DFT results

* lutetium(III) telluride (0 0 1) in Fddd, 6.3 Å thick film: HISS+SOC calculated lowest direct bandgap 2.001 eV
* SrPb2F6 in Immm: LDA calculated electronic band gap 4.30 eV
* Mg2Pt (1 0 1) in I4/mcm, 18.9 Å thick film: r2SCAN calculated electronic band gap 0.00 eV
* MgYCu4 in F-43m, Ni substituting for Cu, 1 in 16: PBEsol (remark: doubtful) substitution energy E_sub -0.14 eV
* SrSn2Se3 (1 1 0) in Pmc21, 11.3 Å thick film: MS1 (remark: doubtful: it includes the strain energy of another functional's geometry) surface energy per unit area 0.26 J/m²
* Y2SSeH2 (11-20) in P-3m1, 7.5 Å thick film: HSE06 electron affinity 2.84 eV
* MgIrP in Pnma: PBEsol frequency of the lowest Γ-point optical mode (negative values denote imaginary frequencies) 56.37 cm^-1
* ZrCoCu2 in I4/mmm, (100) surface, 7.2 Å film: r2SCAN (remark: doubtful: the cells may be in different spin or electronic states, so their differences needn't come from the stated change) surface energy per unit area 2.18 J/m²
* AuAsTe (0 0 1) in C2/m, 13.1 Å thick film: SCAN+rVV10 density of states within about 0.2 eV of the Fermi energy 0.127 states/eV per atom
* 5H-CaAlSi in P-6m2, Ge substituting for Si (site 3 of 3), 1 in 20: LDA density of states within about 0.4 eV of the Fermi energy 0.347 states/eV per atom
* silver bismuth telluride in R-3m: r2SCAN a-axis length 4.407 Å, c-axis lattice parameter 21.12 Å
* Sc4HfTiO10 in Cm: DD-RSH-CAM calculated largest spacing between adjacent energy levels near the Fermi level 6.766 eV, calculated HOMO-LUMO gap 6.766 eV
* Ru2CuAl3 in Cmmm: PBEsol cell volume per atom 13.0 Å³ per atom
* Ni3Sb in I4/mmm, (100) surface, 5.5 Å film: LDA (remark: doubtful: it includes the strain energy of another functional's geometry) surface energy per unit area 2.11 J/m²
* monoclinic aluminum niobate: PBEsol+DMFT long-time d-shell moment in the paramagnet (maximum over sites) 0.000 μB, largest equal-time local magnetic moment of any d shell 1.372 μB
* strontium tungstate in C2/c, substitutional Ca impurity at the Sr site, substituted fraction x = 1/4: r2SCAN calculated largest spacing between adjacent energy levels near the Fermi level 4.747 eV, calculated HOMO-LUMO gap 4.747 eV